DFT results

Compound & Space group & System & Functional & Result \\
\hline
BaCu2SnS4 & C2 & electrons & r²SCAN + SOC & thermoelectric power at 600 K and a carrier density of 1e+18 cm⁻³ -452 μV K⁻¹; thermoelectric power at 600 K and a carrier density of 1e+19 cm⁻³ -259 μV K⁻¹; thermoelectric power at 600 K and a carrier density of 1e+20 cm⁻³ -100 μV K⁻¹; thermoelectric power at 600 K and a carrier density of 1e+21 cm⁻³ -42 μV K⁻¹ \\
trigonal MgCu₂S₂ & P3̄m1 & free holes & HSE06 + SOC & thermoelectric power at 600 K and a carrier density of 1e+18 cm⁻³ 665 μV K⁻¹; thermoelectric power at 600 K and a carrier density of 1e+19 cm⁻³ 467 μV K⁻¹; thermoelectric power at 600 K and a carrier density of 1e+20 cm⁻³ 272 μV K⁻¹; thermoelectric power at 600 K and a carrier density of 1e+21 cm⁻³ 120 μV K⁻¹ \\
orthorhombic Sc₃RbF₁₀ & Pmma & free holes & HSE06 + SOC & thermoelectric power at 600 K and a carrier density of 1e+18 cm⁻³ 794 μV K⁻¹; thermoelectric power at 600 K and a carrier density of 1e+19 cm⁻³ 596 μV K⁻¹; thermoelectric power at 600 K and a carrier density of 1e+20 cm⁻³ 397 μV K⁻¹; thermoelectric power at 600 K and a carrier density of 1e+21 cm⁻³ 192 μV K⁻¹ \\
tetragonal Ag₂SiP₂ & I4̄2d & electron transport & HSE06 + SOC & thermoelectric power at 600 K and a carrier density of 1e+18 cm⁻³ -422 μV K⁻¹; thermoelectric power at 600 K and a carrier density of 1e+19 cm⁻³ -229 μV K⁻¹; thermoelectric power at 600 K and a carrier density of 1e+20 cm⁻³ -71 μV K⁻¹ \\